DFT results

Calculations on BaPt3Au2 [P6/mmm, no. 191] with DFT-r2SCAN yield a Pt-site Vzz of 21.2 ×10²¹ V/m² and an electric field gradient asymmetry η at the platinum nucleus of 0.78.

With DFT-r2SCAN, we obtain for Ba5Au2Sn [I4/mcm, no. 140] an Au-site Vzz of 16.3 ×10²¹ V/m², an electric field gradient asymmetry η at the gold nucleus of 0.94, an unsigned quadrupole coupling constant (QCC) of Au of 215 MHz and a max. NQR freq. (Au) of 122 MHz.

Calculations on Pa2ZrSe6 [C2/m, no. 12] with r2SCAN+rVV10 yield a Zr-site Vzz of -3.27 ×10²¹ V/m², an electric field gradient asymmetry η at the zirconium nucleus of 0.43, an unsigned quadrupole coupling constant (QCC) of Zr of 13.9 MHz and a max. NQR freq. (Zr) of 4.03 MHz.

Calculations on Mg4Pt3Au [P4/mmm, no. 123] with DFT-r2SCAN yield an Au-site Vzz of 9.97 ×10²¹ V/m², an electric field gradient asymmetry η at the gold nucleus of 0.00, an unsigned quadrupole coupling constant (QCC) of Au of 132 MHz and a max. NQR freq. (Au) of 66.0 MHz.

With DFT-r2SCAN, we obtain for Y3Au2Al9 [Immm, no. 71] an Au-site Vzz of 3.80 ×10²¹ V/m², an electric field gradient asymmetry η at the gold nucleus of 0.77, an unsigned quadrupole coupling constant (QCC) of Au of 50.3 MHz and a max. NQR freq. (Au) of 27.5 MHz.

With DFT-r2SCAN, we obtain for Ba2Pd2Au [C2/m, no. 12] an Au-site Vzz of 30.4 ×10²¹ V/m², an electric field gradient asymmetry η at the gold nucleus of 0.09, an unsigned quadrupole coupling constant (QCC) of Au of 402 MHz and a max. NQR freq. (Au) of 201 MHz.

Calculations on Pt2Zn2Ga [P-3m1, no. 164] with DFT-r2SCAN yield a Pt-site Vzz of -6.88 ×10²¹ V/m² and an electric field gradient asymmetry η at the platinum nucleus of 0.00.

Calculations on RbKAuSb [Ama2, no. 40] with r2SCAN+rVV10 yield an Au-site Vzz of -49.1 ×10²¹ V/m², an electric field gradient asymmetry η at the gold nucleus of 0.01, an unsigned quadrupole coupling constant (QCC) of Au of 649 MHz and a max. NQR freq. (Au) of 324 MHz.

Calculations on SmGa [Cmcm, no. 63] with DFT-r2SCAN yield a Ga-site Vzz of 3.06 ×10²¹ V/m², an electric field gradient asymmetry η at the gallium nucleus of 0.97, an unsigned quadrupole coupling constant (QCC) of Ga of 12.7 MHz and a max. NQR freq. (Ga) of 7.25 MHz.

With DFT-r2SCAN, we obtain for Nb2AuSn [I4/mmm] an Au-site Vzz of -22.9 ×10²¹ V/m² and an electric field gradient asymmetry η at the gold nucleus of 0.00.

Calculations on V5Ru4Pt [P4/mmm, no. 123] with DFT-r2SCAN yield a Pt-site Vzz of -5.27 ×10²¹ V/m² and an electric field gradient asymmetry η at the platinum nucleus of 0.02.

With r2SCAN+rVV10, we obtain for La6IrTe5 [C2/m, no. 12] an Ir-site Vzz of 4.05 ×10²¹ V/m², an electric field gradient asymmetry η at the iridium nucleus of 0.80, an unsigned quadrupole coupling constant (QCC) of Ir of 80.0 MHz and a max. NQR freq. (Ir) of 44.1 MHz.

Calculations on CaY2Ir2 [P4/mbm, no. 127] with DFT-r2SCAN yield an Ir-site Vzz of -4.69 ×10²¹ V/m², an electric field gradient asymmetry η at the iridium nucleus of 0.59, an unsigned quadrupole coupling constant (QCC) of Ir of 92.5 MHz and a max. NQR freq. (Ir) of 48.9 MHz.

With DFT-r2SCAN, we obtain for Sr2PtAuIn4 [Amm2, no. 38] a Pt-site Vzz of 9.44 ×10²¹ V/m², an electric field gradient asymmetry η at the platinum nucleus of 0.89, an Au-site Vzz of 7.35 ×10²¹ V/m², an electric field gradient asymmetry η at the gold nucleus of 0.92, an unsigned quadrupole coupling constant (QCC) of Au of 97.3 MHz and a max. NQR freq. (Au) of 55.0 MHz.

With DFT-r2SCAN, we obtain for Ag2RhV2Se6 [P-1, no. 2] an Ag-site Vzz of -18.3 ×10²¹ V/m², a Rh-site Vzz of -7.45 ×10²¹ V/m², a V-site Vzz of 3.42 ×10²¹ V/m² and an electric field gradient asymmetry η at the vanadium nucleus of 0.29.

With DFT-r2SCAN, we obtain for Na2Au [I4/mcm, no. 140] an Au-site Vzz of -30.6 ×10²¹ V/m² and an electric field gradient asymmetry η at the gold nucleus of 0.00.